[ωB97M-V//ωB97X-D3(BJ)] process e⁻ + Rh(CO)₃(NO) → Rh(CO)₃⁻ + NO (DEA, gas phase) (remark: not checked against measurements): thermochemical threshold at 0 K = -1.02 eV
[r2SCAN-D4//ωB97X-D3(BJ)] gas-phase ion-pair formation e⁻ + SiMe3(NMe2) → SiMe3⁺ + NMe2⁻ + e⁻ (remark: not checked against measurements): thermochemical threshold at 0 K = 9.59 eV
[ωB97M-V//ωB97X-D3(BJ)] gas-phase dissociative electron attachment e⁻ + RuMeF2 → RuF2⁻ + CH3 (remark: not checked against measurements): thermochemical threshold at 0 K = -0.04 eV
[PBE0-D3(BJ)//ωB97X-D3(BJ)] gas-phase dissociative ionization e⁻ + MoCl(OMe) → Mo(OMe) + Cl⁺ + 2 e⁻ (remark: not checked against measurements): thermochemical threshold at 0 K = 17.25 eV
[ωB97M-V//ωB97X-D3(BJ)] the gas-phase dissociative electron attachment e⁻ + Si(iBu)F3 → Si(iBu)F2 + F⁻ (remark: not checked against measurements): thermochemical threshold at 0 K = 3.74 eV
[ωB97M-V//ωB97X-D3(BJ)] the gas-phase dissociative electron attachment e⁻ + ZnHF → ZnF + H⁻ (remark: not checked against measurements): thermochemical threshold at 0 K = 2.73 eV
[r2SCAN-D4//ωB97X-D3(BJ)] the gas-phase dissociative ionization e⁻ + TeH(CF3) → Te(CF3) + H⁺ + 2 e⁻ (remark: not checked against measurements): thermochemical threshold at 0 K = 16.31 eV
[PBE0-D3(BJ)//ωB97X-D3(BJ)] gas-phase ion-pair formation e⁻ + Ta(O)H(OiPr)2 → Ta(O)H(OiPr)⁻ + OiPr⁺ (rearranged) + e⁻ (remark: not checked against measurements): thermochemical threshold at 0 K = 9.99 eV
[r2SCAN-D4//ωB97X-D3(BJ)] gas-phase EI fragmentation CHF₂Br + e⁻ → [CHF₂]⁺ + Br + 2e⁻: thermochemical threshold at 0 K = 11.71 eV
[ωB97M-V//ωB97X-D3(BJ)] the gas-phase dissociative ionization e⁻ + InCl2I → InCl2⁺ + I + 2 e⁻ (remark: not checked against measurements): thermochemical threshold at 0 K = 10.65 eV
[CCSD(T)//ωB97X-D3(BJ)] gas-phase ion-pair formation e⁻ + BMe(NH2)2 → BMe(NH2)⁺ + NH2⁻ + e⁻ (remark: not checked against measurements): thermochemical threshold at 0 K = 10.83 eV
[B2GP-PLYP-D3(BJ)//ωB97X-D3(BJ)] gas-phase EI fragmentation WSF + e⁻ → [WS]⁺ + F + 2e⁻ (remark: not checked against measurements; spin-contaminated): thermochemical threshold at 0 K = 13.47 eV